Computed values

O3SeSr [P2_1/m], n-type carriers; HSE06 + SOC; Seebeck coefficient at 900 K (doping 1e+18 per cm³) -762 μV/K; Seebeck coefficient at 900 K (doping 1e+19 per cm³) -564 μV/K; Seebeck coefficient at 900 K (doping 1e+20 per cm³) -367 μV/K; Seebeck coefficient at 900 K (doping 1e+21 per cm³) -176 μV/K
AgSScSe [R3m], holes; r2SCAN + SOC; Seebeck coefficient at 900 K (doping 1e+18 per cm³) 602 μV/K; Seebeck coefficient at 900 K (doping 1e+19 per cm³) 414 μV/K; Seebeck coefficient at 900 K (doping 1e+20 per cm³) 238 μV/K; Seebeck coefficient at 900 K (doping 1e+21 per cm³) 123 μV/K
Ca3O7Ti2 [I4/mmm], n-type carriers; HSE06 + SOC; Seebeck coefficient at 900 K (doping 1e+18 per cm³) -642 μV/K; Seebeck coefficient at 900 K (doping 1e+19 per cm³) -444 μV/K; Seebeck coefficient at 900 K (doping 1e+20 per cm³) -249 μV/K; Seebeck coefficient at 900 K (doping 1e+21 per cm³) -76 μV/K
lacroixite (AlFNaO4P), n-type carriers; r2SCAN + SOC; Seebeck coefficient at 900 K (doping 1e+18 per cm³) -542 μV/K; Seebeck coefficient at 900 K (doping 1e+19 per cm³) -346 μV/K; Seebeck coefficient at 900 K (doping 1e+20 per cm³) -162 μV/K
K-dawsonite (KAl(CO3)(OH)2), holes; HSE06 + SOC; Seebeck coefficient at 900 K (doping 1e+18 per cm³) 806 μV/K; Seebeck coefficient at 900 K (doping 1e+19 per cm³) 608 μV/K; Seebeck coefficient at 900 K (doping 1e+20 per cm³) 410 μV/K; Seebeck coefficient at 900 K (doping 1e+21 per cm³) 214 μV/K
CaO3Ti [Cmcm], holes; r2SCAN + SOC; Seebeck coefficient at 900 K (doping 1e+18 per cm³) 790 μV/K; Seebeck coefficient at 900 K (doping 1e+19 per cm³) 591 μV/K; Seebeck coefficient at 900 K (doping 1e+20 per cm³) 394 μV/K; Seebeck coefficient at 900 K (doping 1e+21 per cm³) 209 μV/K
Sr3Si2P4 [C2/c], electrons; r2SCAN + SOC; Seebeck coefficient at 900 K (doping 1e+18 per cm³) -608 μV/K; Seebeck coefficient at 900 K (doping 1e+19 per cm³) -416 μV/K; Seebeck coefficient at 900 K (doping 1e+20 per cm³) -233 μV/K; Seebeck coefficient at 900 K (doping 1e+21 per cm³) -88 μV/K
shannonite (CO4Pb2), holes; HSE06 + SOC; Seebeck coefficient at 900 K (doping 1e+18 per cm³) 767 μV/K; Seebeck coefficient at 900 K (doping 1e+19 per cm³) 568 μV/K; Seebeck coefficient at 900 K (doping 1e+20 per cm³) 370 μV/K; Seebeck coefficient at 900 K (doping 1e+21 per cm³) 175 μV/K
Cr2H6In3O14Rb [R-3m], holes; r2SCAN + SOC; Seebeck coefficient at 900 K (doping 1e+18 per cm³) 717 μV/K; Seebeck coefficient at 900 K (doping 1e+19 per cm³) 519 μV/K; Seebeck coefficient at 900 K (doping 1e+20 per cm³) 323 μV/K; Seebeck coefficient at 900 K (doping 1e+21 per cm³) 142 μV/K
Sr2YTaO6 [P21/c], holes; r2SCAN + SOC (remark: The holes are so heavy that they may hop rather than move in bands, which the calculation assumes); Seebeck coefficient at 900 K (doping 1e+18 per cm³) 910 μV/K; Seebeck coefficient at 900 K (doping 1e+19 per cm³) 712 μV/K; Seebeck coefficient at 900 K (doping 1e+20 per cm³) 514 μV/K; Seebeck coefficient at 900 K (doping 1e+21 per cm³) 316 μV/K
O3SnTa [C2], holes; HSE06 + SOC; Seebeck coefficient at 900 K (doping 1e+18 per cm³) -79 μV/K; Seebeck coefficient at 900 K (doping 1e+19 per cm³) -56 μV/K; Seebeck coefficient at 900 K (doping 1e+20 per cm³) 97 μV/K; Seebeck coefficient at 900 K (doping 1e+21 per cm³) 74 μV/K
BaCuP [P63/mmc], holes; HSE06 + SOC; Seebeck coefficient at 900 K (doping 1e+18 per cm³) 13 μV/K; Seebeck coefficient at 900 K (doping 1e+19 per cm³) 24 μV/K; Seebeck coefficient at 900 K (doping 1e+20 per cm³) 96 μV/K; Seebeck coefficient at 900 K (doping 1e+21 per cm³) 69 μV/K
AlIn2N3 [Cmc2_1], n-type carriers; HSE06 + SOC; Seebeck coefficient at 900 K (doping 1e+18 per cm³) -422 μV/K; Seebeck coefficient at 900 K (doping 1e+19 per cm³) -231 μV/K; Seebeck coefficient at 900 K (doping 1e+20 per cm³) -84 μV/K
GeO5SrZr [C2/c], holes; r2SCAN + SOC; Seebeck coefficient at 900 K (doping 1e+18 per cm³) 771 μV/K; Seebeck coefficient at 900 K (doping 1e+19 per cm³) 572 μV/K; Seebeck coefficient at 900 K (doping 1e+20 per cm³) 374 μV/K; Seebeck coefficient at 900 K (doping 1e+21 per cm³) 174 μV/K
Ag2BaF2Se2Sr [P4mm], holes; r2SCAN + SOC; Seebeck coefficient at 900 K (doping 1e+18 per cm³) 700 μV/K; Seebeck coefficient at 900 K (doping 1e+19 per cm³) 502 μV/K; Seebeck coefficient at 900 K (doping 1e+20 per cm³) 308 μV/K; Seebeck coefficient at 900 K (doping 1e+21 per cm³) 133 μV/K
AgGeInSe4 [I-4], n-type carriers; r2SCAN + SOC; Seebeck coefficient at 900 K (doping 1e+18 per cm³) -409 μV/K; Seebeck coefficient at 900 K (doping 1e+19 per cm³) -221 μV/K; Seebeck coefficient at 900 K (doping 1e+20 per cm³) -91 μV/K